Simulation summary

Compound & System & Functional & Remark & Result \\
\hline
SiHCl3* dissociation into SiHCl2* and Cl* on the Si-terminated (112) surface of tetragonal MoSi2 with 12.1 preadsorbed O atoms per nm² & simulation cell of 1.24 nm² in the surface plane & harmonic transition-state theory on optB88-vdW//rev-vdW-DF2 & the same calculation in rev-vdW-DF2 missed its lab check on clean surfaces' barriers; the surface itself rearranges; the layer has a lower arrangement that the search missed; may include a further rebuilding of the surface; the barrier may be too low, as DFT didn't follow the whole path & log10 of the forward rate constant in s⁻¹ (200 °C) -0.2; log10 of the forward rate constant in s⁻¹ (300 °C) 2.0; log10 of the forward rate constant in s⁻¹ (400 °C) 3.6; log10 of the backward rate constant in s⁻¹ (300 °C, per site at unit coverages) 0.8 \\
the aqueous cleavage of the Si-O bond of SiF3-OSi(OH)F2 (a cluster model of SiO2) by HF2⁻ & 3 further explicit waters, etchant at 1 mol/L, associative path & r²SCAN-D4/SMD//B3LYP-D4 & this method missed its lab check; the change with temperature is unreliable & log10 of the Eyring rate per bond in s⁻¹ (80 °C, 1 mol/L of etchant) 8.8 \\
interstitial H in amorphous In2O3 (in cells of 150 atoms) & independent structural model 4 with 150 atoms & r²SCAN & a learned potential made the glass; not checked against measurements; the RPA puts such levels lower in energy & transition level below conduction band (+1/-1, between each charge's most stable site, counting only the hydride at -1) -1.62 eV \\
elementary step Ru(acac)3* → Ru(acac)2* + acac* on Ru(10-15) with 4.1 CH3 nm⁻² preadsorbed & 1.69 nm² cell, acac: acetylacetonate & RPBE//rev-vdW-DF2 & the reactant is unbound in this method, so this means little & activation barrier from the adsorbed reactant 0.79 eV \\
amorphous In-Zn oxide (In:Zn = 1:3) & O atom (neighbours Zn at 1.95 Å (which has 4 O), Zn at 2.03 Å (5 O), Zn at 2.11 Å (4 O), In at 2.19 Å (5 O); 1.75 Å from the defect) at an O vacancy (charge +2; the missing O was bonded to 1 In and 2 Zn; nearest metals Zn at 2.2 Å, In at 2.2 Å, Zn at 2.2 Å, Zn at 2.5 Å and Zn at 2.8 Å) & LAK on r²SCAN geometries & such values missed their lab check; a learned potential made the glass; the sign means little, as η is near 1 & quadrupole coupling C_Q of ¹⁷O 2.75 MHz; field-gradient asymmetry η 0.96 \\
Si(100)(2×1) with 0.5 ML OH and 0.5 ML H paired on each dimer, with OH confined to one side of the row & Si atom (bonded to 2 F, and to O of the surface) of intact adsorbed SiF2, at a coverage of 0.85/nm² & r²SCAN ΔSCF on r²SCAN+rVV10 geometries & not checked against measurements; the surface is metastable, as it has a lower form; at best metastable, as a reacted form is lower & core-level Si 2p3/2 binding-energy shift (relative to Si bonded to 2 F in gaseous SiF2) -3.62 eV; initial-state part of the Si 2p3/2 shift (relative to Si bonded to 2 F in gaseous SiF2) -1.24 eV; final-state (screening) part of the Si 2p3/2 shift (relative to Si bonded to 2 F in gaseous SiF2) -2.38 eV \\
pristine W(110) & surface W atom (bonded to 10 W, and to Ta of the adsorbate; 0.1 Å below the adsorbate-free surface's top heavy atom) beside intact adsorbed TaCl5, at a coverage of 0.88/nm² & PBEsol ΔSCF on r²SCAN+rVV10 geometries & its lab check passed, but had no case like this; partly dissociated, with a bond stretched by over 18%; at best metastable, as a reacted form is lower & core-level W 4f7/2 binding energy (from the Fermi level, calibrated to one measured line) 30.82 eV; core-level W 4f7/2 binding-energy shift (relative to the substrate's own line) -0.58 eV \\
a-In-Ga-O (cation ratio In:Ga = 1:1) & In atom (neighbours O at 2.05, 2.06, 2.08, 2.22 and 2.23 Å; nearest metal In at 3.29 Å; 2.56 Å from the defect) at interstitial H (charge +1; as a hydroxyl; nearest metals Ga at 2.4 Å, In at 2.6 Å, In at 2.6 Å, In at 2.7 Å and In at 2.9 Å) & LAK ΔSCF on r²SCAN geometries & not checked against measurements; a learned potential made the glass; without the cell's charged background, about 0.2 eV higher per unit of positive charge & core-level In 3d binding-energy shift (relative to its element's mean in the defect-free film) 0.12 eV \\
gas-phase dissociative electron attachment e⁻ + VCl3(NHMe) → VCl2(NHMe)⁻ + Cl & - & CCSD(T)//ωB97X-D3(BJ) & not checked against measurements; some of this molecule's thresholds have a large triples correction & thermochemical threshold energy at 0 K 1.80 eV \\
reaction Ni(iPr-amd)2* → Ni(CH3CH(CH2)NC(CH3)NCH(CH3)CH3)(iPr-amd)* + H* on Al/Ni-terminated NiAl(110) precovered with 0.6 iPr-amd per nm² & 1.64 nm² cell, iPr-amd: N,N'-diisopropylacetamidinate & harmonic transition-state theory on rev-vdW-DF2 & this method missed its lab check on clean surfaces' barriers; any barrier to entering the layer is left out; may be too fast, as any rise to the separated fragments isn't counted & log10 of the reaction probability per collision from the gas (300 °C, if the layer doesn't block it) -2.0 \\
rearranged bare β-Ga2O3(010) after HCl adsorption to a coverage of 15.3 nm⁻² & lateral cell area of 1.37 nm² & r²SCAN+rVV10 & a rebuilt layer, which a real surface needn't reach; from a provisional projection & mean ICOHP of the intact back bonds to Ga before the modification (surface O bonded to 1 H of the added atoms) -5.60 eV \\
GaN(10-10), with one F on each top Ga and one H on each top N, after adsorbing 6.1 HF per nm² & 0.99 nm² cell & r²SCAN+rVV10 & a rebuilt layer, which a real surface needn't reach; from a provisional projection & mean F-Ga ICOHP (added F bonded to 2 Ga) -4.27 eV; mean F-Ga bond order ICOBI (added F bonded to 2 Ga) 0.37 \\